DFT results

Within RPBE//r2SCAN+rVV10, the reaction Sc* + 3 F* + 3 CH4(g) → Sc vacancy + Sc(CH3)3(g) + 3 HF(g) at a top Sc atom (originally bonded to 6 F) on sixfold-coordinated site on ScF3(100) (1.62 nm² cell) (remark: r2SCAN+rVV10 missed its lab check on which materials etch; includes a rearrangement of the surface; the vacancy's form may be peculiar to r2SCAN+rVV10) is found to have an overall energy of reaction per atom etched of 12.11 eV. Within DFT (r2SCAN), a Zn atom (neighbours O at 1.91, 1.96 and 1.99 Å; nearest metal Zn at 2.83 Å; 1.89 Å from the defect) at an O vacancy (charge +1; the missing O was bonded to 1 Ga and 2 Zn; nearest metals Ga at 1.7 Å, Zn at 1.9 Å, Zn at 2.3 Å, Zn at 3.3 Å and Zn at 3.6 Å) in amorphous Ga-Zn oxide (Ga:Zn = 1:5) (remark: not checked against measurements; a learned potential made the glass; the structure isn't a minimum in HSE06; the isotropic part lacks core polarization; this form is never the stable one in HSE06) is found to have an isotropic ⁶⁷Zn hyperfine coupling constant of 58.4 MHz, a principal value of A(⁶⁷Zn) with the smallest magnitude of 51.5 MHz, a principal ⁶⁷Zn hyperfine coupling constant of intermediate magnitude of 54.5 MHz and a principal ⁶⁷Zn hyperfine coupling constant of largest magnitude of 69.3 MHz. The Ta_Si defect in beta-Si3N4 (P63/m) was studied in G₀W₀@r2SCAN + r2SCAN relaxation energies (remark: spin-orbit coupling matters here, and is left out; less sure for a partly filled d or f shell; the host's gap may be too narrow; not converged with the cell's size; not checked against measurements), where its (1+/0) level relative to the valence band maximum equals 3.43 eV and its (0/1-) level relative to the valence band maximum equals 4.63 eV. A surface Si atom (bonded to 3 Si, and to O of the adsorbate; 2.7 Å below the adsorbate-free surface's top heavy atom) beside reacted H2O2 (split into H2O (with no bond to the surface) and O (on Si)) on Si(111)–CH3 (one Si–CH3 bond on each surface Si) (coverage 0.87 per nm²) was studied in r2SCAN+rVV10 (remark: other products may be lower), where its minimum bond distance r_min(Si–Si) equals 2.32 Å, its d_max(Si–Si) equals 2.36 Å and its interatomic distance of the Si-O bond (substrate to adsorbate) equals 1.65 Å.